First-principles data

Experimentally, unstrained SnSe2 (CdI2 type (C6), P-3m1) has a = 3.811 Å. Experimentally, unstrained SnSe2 (trigonal, P-3m1) has a density of 6.01 g/cm³. With PBE+D3(BJ), we obtain for CdI2-type SnSe2 ([1-100] axis strained uniaxially by +1.5%) an a of 3.876 angstrom, a lattice parameter c of 5.955 angstrom, a calculated density of 5.983 g/cm³, a ⟨dNN⟩ of 2.727 angstrom, a minimum first-shell distance around Se of 2.727 angstrom and a longest Se–neighbour distance in the first coordination sphere of 2.746 angstrom.